r2SCAN ΔSCF run on InGaZnO4 in the amorphous state, Zn atom (with a share of the trapped electrons; neighbours O at 1.94, 1.99 and 1.99 Å; nearest metal In at 2.58 Å; 2.2 Å from the defect) at an O vacancy holding one H (charge -1; as H on metal; the missing O was bonded to 1 In and 3 Zn; nearest metals In at 1.4 Å, Zn at 2.2 Å, Zn at 2.4 Å, Zn at 3.0 Å and In at 3.2 Å) (remark: not checked against measurements; a learned potential made the glass; metals trap two of the electrons, and in HSE06 such forms are almost never as stable as charge +1; includes a lasting rearrangement of the glass; without the cell's charged background, about 0.2 eV higher per unit of positive charge) finished: Zn 2p XPS binding energy shift vs. the mean over Zn atoms in the defect-free film = -0.54 eV